DFT results

With r²SCAN+rVV10, we obtain for the etch step H(g) → H (on the site's neighbour Ge), with the surface's Ge-Ge parted (the first reaction of H• near the Ge-Ge back bond of (*Ge)2(*GeBr)GeBr) on (2×1) Ge(100) with one bromine atom chemisorbed on each atom of the surface dimers (periodic slab with a lateral area of 1.28 nm²) a bond length d_Ge–H in the product for the bond formed in the reaction of 1.55 Å.